First-principles data

formula	space group	system	method	result
cubic TiSrO3	Pm-3m	Si dopant on a Ti site (SiTi)	DD-RSH-CAM	closest silicon–oxygen distance, charge state +2 1.67 Å; off-center distance of the Si dopant, charge state +2 0.30 Å; closest silicon–oxygen distance, charge state 0 1.84 Å; off-center distance of the Si dopant, charge state 0 0.00 Å
ZrHfO4	P21	Si dopant on an O site (SiO), ordered alloy, Wyckoff position 2a, neighbors: 2 Zr + 1 Hf + 1 O, mean distance 2.21 Å	DD-RSH-CAM	closest silicon–oxygen distance, charge state +6 1.74 Å; off-center distance of the Si dopant, charge state +6 2.33 Å; closest silicon–oxygen distance, charge state +2 1.70 Å; off-center distance of the Si dopant, charge state +2 1.17 Å; closest silicon–oxygen distance, charge state +1 1.78 Å; off-center distance of the Si dopant, charge state +1 1.10 Å